We ran DFT (r2SCAN) on the TcCoIn(102) surface [I4mm, No. 107] and found that its surface energy γ is 1.5 J/m². When LaRh6Sb4 [P-6m2, No. 187] is calculated with r2SCAN+rVV10, the crystallographic density Dx is 10.28 g/cc, the E_compound − E_competing phases is -11 meV/atom, the E_coh is 5.25 eV/atom and the total DOS at the Fermi energy is 0.52 per eV per atom. We ran r2SCAN+rVV10 on Fm-3m Fe3Si(110) on Fddd Sc2Se3(001) (remark: this method failed a lab check: work of separation) and found that its work of separation is 1.70 J/m². When AlB2-type YSi2(10-11)/tetragonal Bi2O2Te(101) is calculated with r2SCAN+rVV10, the shortest distance across the interface is 1.63 Å and the interface dipole is 0.681 eV.